HSE06+rVV10 on r2SCAN+rVV10 geometries predicts that Sb adatom on free-standing 1L 1H-MoSe₂ with one V_Mo point defect (adatom binding site, substrate supercell of 80 atoms) has an E_HOMO vs. vacuum level on the side with the atom of -5.28 eV and an E_LUMO vs. vacuum level on the side with the atom of -4.44 eV.

HSE06+rVV10 on r2SCAN+rVV10 geometries predicts that one rhodium atom on an unsupported 1H-phase MoS₂ monolayer with one sulfur vacancy on the upper side (at the site where it settles coming from above, 80 atoms per repeat unit of the sheet) has an E_HOMO vs. vacuum level on the side with the atom of -6.27 eV and an E_LUMO vs. vacuum level on the side with the atom of -4.41 eV.

HSE06+rVV10 on r2SCAN+rVV10 geometries predicts that one Pd atom on free-standing pristine monolayer h-BN (where it lands, in a periodic sheet of 72 atoms) has an E_HOMO vs. vacuum level on the side with the atom of -5.28 eV and an E_LUMO vs. vacuum level on the side with the atom of -2.15 eV.

r2SCAN+rVV10 gives Nb adatom on free-standing single-layer hexagonal BN with a four-atom vacancy (one N plus its three nearest neighbours) whose 6 rim atoms are singly H-terminated (adatom binding site, substrate supercell of 74 atoms) an E_HOMO vs. vacuum level on the side with the atom of -3.62 eV and an E_LUMO vs. vacuum level on the side with the atom of -2.19 eV.

HSE06+rVV10 on r2SCAN+rVV10 geometries gives single Sn atom on freestanding pristine monolayer GaSe (adatom binding site, substrate supercell of 64 atoms) an E_HOMO vs. vacuum level on the side with the atom of -4.53 eV and an E_LUMO vs. vacuum level on the side with the atom of -3.57 eV.

r2SCAN+rVV10 gives Li adatom on free-standing 1L 1H-WSe₂ with one V_W point defect (at the site where it settles coming from above, 80 atoms per repeat unit of the sheet) an E_HOMO vs. vacuum level on the side with the atom of -4.81 eV and an E_LUMO vs. vacuum level on the side with the atom of -4.43 eV.

HSE06+rVV10 on r2SCAN+rVV10 geometries gives Cr (single atom) / free-standing pristine 1L 1T-PtS₂ (adatom binding site, substrate supercell of 48 atoms) an E_HOMO vs. vacuum level on the side with the atom of -5.06 eV and an E_LUMO vs. vacuum level on the side with the atom of -4.05 eV.

r2SCAN+rVV10 gives single Au atom on free-standing ML 1H-WS₂ with one empty S column (adatom binding site, substrate supercell of 79 atoms) an E_HOMO vs. vacuum level on the side with the atom of -4.72 eV and an E_LUMO vs. vacuum level on the side with the atom of -4.27 eV.

HSE06+rVV10 on r2SCAN+rVV10 geometries predicts that Ti adatom on a free-standing GaS monolayer containing a single top-layer S vacancy (at the site where it settles coming from above, 63 atoms per repeat unit of the sheet) has an E_HOMO vs. vacuum level on the side with the atom of -5.28 eV and an E_LUMO vs. vacuum level on the side with the atom of -3.74 eV.

r2SCAN+rVV10 predicts that one Zr atom on free-standing pristine monolayer 1T-SnS2 (where it lands, in a periodic sheet of 48 atoms) (remark: the spin state depends on the k-mesh) has an E_HOMO vs. vacuum level on the side with the atom of -4.89 eV and an E_LUMO vs. vacuum level on the side with the atom of -4.78 eV.

r2SCAN+rVV10 predicts that lone Sc atom on a substrate-free h-BN monolayer with a four-atom hole left by taking out one N and its three nearest neighbours (adatom binding site, substrate supercell of 68 atoms) has an E_HOMO vs. vacuum level on the side with the atom of -5.91 eV and an E_LUMO vs. vacuum level on the side with the atom of -5.49 eV.

r2SCAN+rVV10 gives one In atom on free-standing monolayer 1T-HfSe2 with one Se vacancy in the upper face (where it lands from above, in a periodic sheet of 47 atoms) (remark: the spin state depends on the k-mesh) an E_HOMO vs. vacuum level on the side with the atom of -4.85 eV and an E_LUMO vs. vacuum level on the side with the atom of -4.77 eV.